Calculated properties

Within r2SCAN+rVV10, a surface Si atom (bonded to 3 N, and to Cl of the adsorbate; 0.3 Å below the adsorbate-free surface's top heavy atom; one of 2 alike) beside intact adsorbed SiCl4 on bare (0001)-oriented β-Si₃N₄ surface (adsorbate coverage of 0.67 per nm²) (remark: the surface is metastable, as it has a lower form; at best metastable, as a reacted form is lower) is found to have a minimum Si–N bond length of 1.61 Å, a maximum bond distance r_max(Si–N) of 1.76 Å and a Si(surface)-Cl(adsorbate) bond distance of 2.28 Å.